{"formula": "antiperovskite InEr₃N", "xc": "DFT-r2SCAN", "300 K resistivity of 8-nm-wide square nanowires calculated with the r²SCAN functional [μΩ-cm]": 51.2}
{"formula": "tetragonal Ga₂Nb₃", "sg": "P4/mbm", "xc": "DFT-r2SCAN", "300 K resistivity of 8-nm-wide square nanowires calculated with the r²SCAN functional [μΩ-cm]": 24.0}
{"formula": "monoclinic VTiC₂", "sg": "C2/m", "xc": "DFT-r2SCAN", "300 K resistivity of 8-nm-wide square nanowires calculated with the r²SCAN functional [μΩ-cm]": 43.4}
{"formula": "rhombohedral Au₆Sr₂Ge₃", "sg": "R3̄c", "xc": "DFT-r2SCAN", "300 K resistivity of 8-nm-wide square nanowires calculated with the r²SCAN functional [μΩ-cm]": 101.6}
{"formula": "rhombohedral NbZrC₂", "sg": "R3̄m", "xc": "DFT-r2SCAN", "300 K resistivity of 8-nm-wide square nanowires calculated with the r²SCAN functional [μΩ-cm]": 35.0}
{"formula": "orthorhombic NiCaGe₂", "sg": "Cmcm", "xc": "DFT-r2SCAN", "300 K resistivity of 8-nm-wide square nanowires calculated with the r²SCAN functional [μΩ-cm]": 27.8}
{"formula": "orthorhombic Ag₂PdCs₂", "sg": "Immm", "xc": "DFT-r2SCAN", "300 K resistivity of 8-nm-wide square nanowires calculated with the r²SCAN functional [μΩ-cm]": 40.1}
{"formula": "Zr3Tc2Zn", "sg": "P-3m1", "xc": "DFT-r2SCAN", "300 K resistivity of 8-nm-wide square nanowires calculated with the r²SCAN functional [μΩ-cm]": 36.3}
{"formula": "orthorhombic In₂Ag₃Ba₂", "sg": "Cmcm", "xc": "DFT-r2SCAN", "300 K resistivity of 8-nm-wide square nanowires calculated with the r²SCAN functional [μΩ-cm]": 62.2}
{"formula": "trigonal AuGeTe", "sg": "P3m1", "xc": "DFT-r2SCAN", "300 K resistivity of 8-nm-wide square nanowires calculated with the r²SCAN functional [μΩ-cm]": 32.9}
{"formula": "orthorhombic Al₉Ni₄Y₁₁", "sg": "Cmmm", "xc": "DFT-r2SCAN", "300 K resistivity of 8-nm-wide square nanowires calculated with the r²SCAN functional [μΩ-cm]": 34.1}
{"formula": "hexagonal PdScGe", "sg": "P6̄2m", "xc": "DFT-r2SCAN", "300 K resistivity of 8-nm-wide square nanowires calculated with the r²SCAN functional [μΩ-cm]": 37.8}